Simulation summary

We ran DFT (r2SCAN) on MgSnMoO6 in P42nm and found that its Sn 5s PDOS per atom integrated over occupied states is 0.6, its centre of gravity of the occupied Sn 5s states with respect to the top of the valence band is -6.83 eV, its Sn 5p PDOS per atom integrated over occupied states is 0.8, its centre of gravity of the occupied Sn 5p states with respect to the top of the valence band is -4.45 eV, its Mo 4d PDOS per atom integrated over occupied states is 3.3 and its centre of gravity of the occupied Mo 4d states with respect to the top of the valence band is -4.63 eV.

When Zr4TiAg in #123 is calculated with DFT (r2SCAN), the Zr 4d PDOS per atom integrated over occupied states is 3.1, the DOS-weighted average of E − EF over occupied Zr 4d states is -1.32 eV, the Ti 3d PDOS per atom integrated over occupied states is 2.9, the DOS-weighted average of E − EF over occupied Ti 3d states is -0.96 eV, the Ag 4d PDOS per atom integrated over occupied states is 9.7 and the DOS-weighted average of E − EF over occupied Ag 4d states is -5.33 eV.

When MgZr2Pd2 in #127 is calculated with DFT (r2SCAN), the Zr 4d PDOS per atom integrated over occupied states is 3.1, the DOS-weighted average of E − EF over occupied Zr 4d states is -2.08 eV, the Pd 4d PDOS per atom integrated over occupied states is 9.2 and the DOS-weighted average of E − EF over occupied Pd 4d states is -3.90 eV.

When Ba2Ni2Ga3 in C2/m is calculated with DFT (r2SCAN), the Ba 5p PDOS per atom integrated over occupied states is 5.9, the DOS-weighted average of E − EF over occupied Ba 5p states is -14.02 eV, the Ni 3d PDOS per atom integrated over occupied states is 8.9, the DOS-weighted average of E − EF over occupied Ni 3d states is -1.69 eV, the Ga 4s PDOS per atom integrated over occupied states is 1.3 and the DOS-weighted average of E − EF over occupied Ga 4s states is -6.40 eV.

We ran DFT (r2SCAN) on CaScF5 in #15 and found that its Sc 3d PDOS per atom integrated over occupied states is 1.0, its centre of gravity of the occupied Sc 3d states with respect to the top of the valence band is -2.12 eV, its F 2p PDOS per atom integrated over occupied states is 5.7 and its centre of gravity of the occupied F 2p states with respect to the top of the valence band is -1.33 eV.

When Nb2RuAl3 in #194 is calculated with DFT (r2SCAN), the Nb 4d PDOS per atom integrated over occupied states is 4.3, the DOS-weighted average of E − EF over occupied Nb 4d states is -1.77 eV, the Ru 4d PDOS per atom integrated over occupied states is 7.5, the DOS-weighted average of E − EF over occupied Ru 4d states is -2.48 eV, the Al 3p PDOS per atom integrated over occupied states is 2.2 and the DOS-weighted average of E − EF over occupied Al 3p states is -3.47 eV.

When Ca4AuSn8 in Pmm2 is calculated with DFT (r2SCAN), the Au 5d PDOS per atom integrated over occupied states is 9.7, the DOS-weighted average of E − EF over occupied Au 5d states is -5.05 eV, the Sn 5s PDOS per atom integrated over occupied states is 1.6, the DOS-weighted average of E − EF over occupied Sn 5s states is -6.99 eV, the Sn 5p PDOS per atom integrated over occupied states is 3.0 and the DOS-weighted average of E − EF over occupied Sn 5p states is -2.37 eV.

We ran r²SCAN+rVV10 on KMg2(HPO4)(PO4)·15H2O in P1 and found that its K 3p PDOS per atom integrated over occupied states is 6.0, its centre of gravity of the occupied K 3p states with respect to the top of the valence band is -11.24 eV, its H 1s PDOS per atom integrated over occupied states is 0.4, its centre of gravity of the occupied H 1s states with respect to the top of the valence band is -6.85 eV, its P 3p PDOS per atom integrated over occupied states is 1.1 and its centre of gravity of the occupied P 3p states with respect to the top of the valence band is -4.47 eV.

We ran DFT (r2SCAN) on Mg4Ga5Sn in #123 and found that its Ga 4s PDOS per atom integrated over occupied states is 1.5, its DOS-weighted average of E − EF over occupied Ga 4s states is -5.79 eV, its Ga 4p PDOS per atom integrated over occupied states is 2.6, its DOS-weighted average of E − EF over occupied Ga 4p states is -3.18 eV, its Sn 5s PDOS per atom integrated over occupied states is 1.5 and its DOS-weighted average of E − EF over occupied Sn 5s states is -6.47 eV.

When TaNiGe in #129 is calculated with DFT (r2SCAN), the Ge 4p PDOS per atom integrated over occupied states is 3.1 and the DOS-weighted average of E − EF over occupied Ge 4p states is -4.47 eV.

When PdAs2 in #15 is calculated with DFT (r2SCAN), the Pd 4d PDOS per atom integrated over occupied states is 9.2, the centre of gravity of the occupied Pd 4d states with respect to the top of the valence band is -2.92 eV, the As 4s PDOS per atom integrated over occupied states is 1.6, the centre of gravity of the occupied As 4s states with respect to the top of the valence band is -11.00 eV, the As 4p PDOS per atom integrated over occupied states is 3.3 and the centre of gravity of the occupied As 4p states with respect to the top of the valence band is -3.40 eV.

When EuYbSi4N7 in #186 is calculated with DFT (r2SCAN), the Yb 4f PDOS per atom integrated over occupied states is 13.2, the DOS-weighted average of E − EF over occupied Yb 4f states is -1.70 eV, the Si 3p PDOS per atom integrated over occupied states is 1.1, the DOS-weighted average of E − EF over occupied Si 3p states is -6.47 eV, the N 2p PDOS per atom integrated over occupied states is 4.4 and the DOS-weighted average of E − EF over occupied N 2p states is -4.83 eV.

When MgRh2SnO6 in #146 is calculated with DFT (r2SCAN), the O 2p PDOS per atom integrated over occupied states is 5.0 and the centre of gravity of the occupied O 2p states with respect to the top of the valence band is -4.13 eV.

We ran DFT (r2SCAN) on TaNiPd6 in #139 and found that its Ta 5d PDOS per atom integrated over occupied states is 3.7, its DOS-weighted average of E − EF over occupied Ta 5d states is -3.72 eV, its Ni 3d PDOS per atom integrated over occupied states is 8.9, its DOS-weighted average of E − EF over occupied Ni 3d states is -1.66 eV, its Pd 4d PDOS per atom integrated over occupied states is 9.3 and its DOS-weighted average of E − EF over occupied Pd 4d states is -3.07 eV.

When Na3Mg2MoO6 in #12 is calculated with r²SCAN+U, the Mo 4d PDOS per atom integrated over occupied states is 3.5, the centre of gravity of the occupied Mo 4d states with respect to the top of the valence band is -4.77 eV, the O 2p PDOS per atom integrated over occupied states is 5.2 and the centre of gravity of the occupied O 2p states with respect to the top of the valence band is -3.26 eV.

We ran DFT (r2SCAN) on CeCuSb2 in #129 and found that its Sb 5s PDOS per atom integrated over occupied states is 1.6, its DOS-weighted average of E − EF over occupied Sb 5s states is -9.44 eV, its Sb 5p PDOS per atom integrated over occupied states is 3.6 and its DOS-weighted average of E − EF over occupied Sb 5p states is -2.85 eV.

When Mn2FeCuN in #123 is calculated with DFT (r2SCAN), the N 2p PDOS per atom integrated over occupied states is 4.4 and the DOS-weighted average of E − EF over occupied N 2p states is -6.41 eV.

When SrCaW2O8 in #119 is calculated with DFT (r2SCAN), the W 5d PDOS per atom integrated over occupied states is 3.2, the centre of gravity of the occupied W 5d states with respect to the top of the valence band is -3.21 eV, the O 2p PDOS per atom integrated over occupied states is 4.9 and the centre of gravity of the occupied O 2p states with respect to the top of the valence band is -1.63 eV.

When LiRuSn4 in #140 is calculated with DFT (r2SCAN), the Ru 4d PDOS per atom integrated over occupied states is 7.6, the DOS-weighted average of E − EF over occupied Ru 4d states is -2.04 eV, the Sn 5s PDOS per atom integrated over occupied states is 1.5, the DOS-weighted average of E − EF over occupied Sn 5s states is -7.03 eV, the Sn 5p PDOS per atom integrated over occupied states is 2.6 and the DOS-weighted average of E − EF over occupied Sn 5p states is -3.11 eV.

When ScHfZrRh in #99 is calculated with DFT (r2SCAN), the Sc 3d PDOS per atom integrated over occupied states is 1.7, the DOS-weighted average of E − EF over occupied Sc 3d states is -1.91 eV, the Hf 5d PDOS per atom integrated over occupied states is 2.9, the DOS-weighted average of E − EF over occupied Hf 5d states is -2.18 eV, the Zr 4d PDOS per atom integrated over occupied states is 3.2 and the DOS-weighted average of E − EF over occupied Zr 4d states is -1.25 eV.

When HfIr6Si4 in #187 is calculated with DFT (r2SCAN), the Hf 5d PDOS per atom integrated over occupied states is 2.8, the DOS-weighted average of E − EF over occupied Hf 5d states is -3.54 eV, the Ir 5d PDOS per atom integrated over occupied states is 8.1, the DOS-weighted average of E − EF over occupied Ir 5d states is -3.86 eV, the Si 3p PDOS per atom integrated over occupied states is 2.8 and the DOS-weighted average of E − EF over occupied Si 3p states is -5.43 eV.

When BaAg2GeAs in #107 is calculated with DFT (r2SCAN), the Ba 5p PDOS per atom integrated over occupied states is 6.0, the DOS-weighted average of E − EF over occupied Ba 5p states is -13.56 eV, the Ag 4d PDOS per atom integrated over occupied states is 9.8, the DOS-weighted average of E − EF over occupied Ag 4d states is -4.89 eV, the Ge 4s PDOS per atom integrated over occupied states is 1.6 and the DOS-weighted average of E − EF over occupied Ge 4s states is -8.54 eV.

We ran DFT (r2SCAN) on Lu5Co4Ge10 in P4/mbm and found that its Ge 4s PDOS per atom integrated over occupied states is 1.3, its DOS-weighted average of E − EF over occupied Ge 4s states is -8.90 eV, its Ge 4p PDOS per atom integrated over occupied states is 2.8 and its DOS-weighted average of E − EF over occupied Ge 4p states is -3.45 eV.

We ran DFT (r2SCAN) on BaCd(SeO4)2 in #148 and found that its Ba 5p PDOS per atom integrated over occupied states is 6.0, its centre of gravity of the occupied Ba 5p states with respect to the top of the valence band is -10.10 eV, its Cd 4d PDOS per atom integrated over occupied states is 9.9, its centre of gravity of the occupied Cd 4d states with respect to the top of the valence band is -5.47 eV, its Se 4p PDOS per atom integrated over occupied states is 1.4 and its centre of gravity of the occupied Se 4p states with respect to the top of the valence band is -4.99 eV.